Computed values

| crystal | space group | case | functional | remark | result |
|---|---|---|---|---|---|
| hcp Cd | - | at 6 GPa | r2SCAN | doubtful: the k-mesh, or the interpolation on it, may be too coarse | density of states within about 0.2 eV of the Fermi level 0.269 states/eV per atom; mean Fermi velocity 11.93 10⁵ m/s; Drude plasma energy (mean over directions) 8.356 eV; Drude plasma energy (in the basal plane) 7.233 eV; Drude plasma energy (along c) 10.24 eV; resistivity times mean free path, ρλ (mean over directions) 10.45 10⁻¹⁶ Ω m² |
| InNiPt2 | P4/mmm | - | WC | - | density of states within about 0.2 eV of the Fermi level 0.807 states/eV per atom; mean Fermi velocity 3.174 10⁵ m/s; spin polarisation near the Fermi level -33.55 %; largest spin moment on one atom 0.448 μB |
| MoHfSi | P-62m | - | MS2 | - | density of states within about 0.2 eV of the Fermi level 0.985 states/eV per atom |
| WTaSe3Te | P3m1 | (0001) biaxial strain, ε = -1.5% | rVV10 | - | density of states within about 0.2 eV of the Fermi level 0.671 states/eV per atom; energy relative to the unstrained cell 6.223 meV/atom; mean in-plane stress, positive in tension -2.589 GPa |
| PtTa | R-3m | - | WC | - | density of states within about 0.2 eV of the Fermi level 0.746 states/eV per atom; mean Fermi velocity 5.641 10⁵ m/s |
| ZnCo4Sc | F-43m | - | rev-vdW-DF2 | - | density of states within about 0.2 eV of the Fermi level 1.319 states/eV per atom; spin polarisation near the Fermi level -62.87 %; largest spin moment on one atom 1.129 μB |
| AlScYZn | F-43m | - | LDA | - | density of states within about 0.2 eV of the Fermi level 0.630 states/eV per atom; mean Fermi velocity 3.328 10⁵ m/s; shear modulus (Hill average) 44.56 GPa; Young's modulus (Hill average) 112.6 GPa; elastic constant C11 106.7 GPa; elastic constant C12 65.51 GPa |
| Cr4NbHf | F-43m | - | PBEsol | - | density of states within about 0.2 eV of the Fermi level 0.632 states/eV per atom |
| Zn3Ti | P63/mmc | using the ZrZn3 cell parameters | rMS-RPBEl | - | density of states within about 0.2 eV of the Fermi level 0.574 states/eV per atom |
| AlCuAu2 | P4/mmm | - | LDA | - | density of states within about 0.2 eV of the Fermi level 0.264 states/eV per atom; mean Fermi velocity 11.04 10⁵ m/s; shear modulus (Hill average) 31.98 GPa; Young's modulus (Hill average) 90.31 GPa; elastic constant C11 247.2 GPa; elastic constant C12 102.6 GPa |
| ordered NbW0.5Mo1.5 | Cmm2 | - | optB88-vdW | - | density of states within about 0.2 eV of the Fermi level 0.592 states/eV per atom |
| SrLaNi2N2 | P-4m2 | - | r2SCAN | - | density of states within about 0.2 eV of the Fermi level 0.257 states/eV per atom; spin polarisation near the Fermi level -64.14 %; largest spin moment on one atom 0.448 μB |